DFT results

Crystal	Symmetry	Functional	Remark	Result
chalcopyrite CuInS₂	-	DFT (PBEsol)	-	highest zone-center phonon frequency of the computed cell 319.2 cm^-1
As₂Fe₈PSb	Imm2	r2SCAN meta-GGA	doubtful	highest zone-center phonon frequency of the computed cell 317.0 cm^-1; E_mix (ref. Fe₄SbAs and Fe₄AsP, both Imma) 28.99 meV/atom